Within PBEsol ΔSCF on HSE06 geometries, a Hf atom (bonded to 6 O at 2.02 to 2.22 Å and 1 H at 2.20 Å; bonded to the added H; 3.4 Å into the amorphous Hf0.5Zr0.5O2 from the interface) at interstitial H (charge -2; spin moment 1 μB; 4.5 Å into the amorphous Hf0.5Zr0.5O2 from the interface) in a stack of amorphous SiO2 capped with amorphous Hf0.5Zr0.5O2 (remark: atoms' shifts narrowly missed their lab check; one small model of the interface; includes a wider rearrangement of the stack; the frozen core made Hf's shifts 21% too large in test molecules) is found to have a Hf 4f initial-state shift with respect to the average binding energy in the interior of the amorphous Hf0.5Zr0.5O2 without the defect of -0.61 eV.